First-principles data

At the HSE06 level, orthorhombic Y2In5Sn (No. 55) shows a density of states within about 0.4 eV of the Fermi energy of 0.373 states/eV per atom.